A Zn atom (bonded to 4 O; 3.93 Å from the defect) at interstitial H (charge -1; as H on metal; nearest metals Ga at 1.6 Å, In at 2.6 Å, Zn at 2.7 Å, In at 3.4 Å and Ga at 3.6 Å) in underdense amorphous InGaZnO4 of density 4.75 g/cm³ was studied in DFT-r2SCAN (remark: not checked against measurements; a learned potential made the glass; usually not the lowest form at this charge; without the cell's charged background, about 0.2 eV higher per unit of positive charge; with the core hole its sign may differ), where its initial-state Zn 1s core-level shift (CLS) from the mean Zn binding energy in the defect-free film equals -0.21 eV and its initial-state Zn 1s core-level shift (CLS) from the same atom's binding energy in the pristine structure equals 0.09 eV.